{"compound": "4H-SiC", "space_group": "P63mc", "system": "Cu on C's site, 4H polytype, quasi-cubic (k) C site, charge +3, Cu relaxed off the site, no free-carrier scattering, 1e20 defects/cm³", "method": "HSE06 (partly with r²SCAN force constants) + T-matrix and Boltzmann transport", "remark": "the same calculation in r2SCAN missed its lab check on dopants that give free carriers; from a small supercell, whose images affect the defect strongly", "mean phonon-defect scattering rate from the mass change alone (2 THz) [ns⁻¹]": 0.27, "mean phonon-defect scattering rate from the mass change alone (3 THz) [ns⁻¹]": 1.7, "mean phonon-defect scattering rate from the mass change alone (4 THz) [ns⁻¹]": 7.2, "mean phonon-defect scattering rate from the mass change alone (6 THz) [ns⁻¹]": 110, "mean phonon-defect scattering rate from the mass change alone (8 THz) [ns⁻¹]": 120, "mean phonon-defect scattering rate from the mass change alone (12 THz) [ns⁻¹]": 56}